First-principles data

The ligand transfer F* + SiHCl(CH3)2 → H* + SiFCl(CH3)2, which hands H to a top Ga atom (originally bonded to 3 F and 2 O) on fluorinated β-Ga₂O₃(010) with 11.6×10¹⁴ F/cm² (1.37 nm² cell) was studied in HSE06-D3(BJ)//r2SCAN+rVV10 (remark: not checked against measurements; the surface is metastable, as it has a lower form), where its relative energy of the most stable bound configuration found, referenced to the separated reactants equals -1.87 eV and its reaction energy from the most strongly bound state found to the separated products equals 1.08 eV.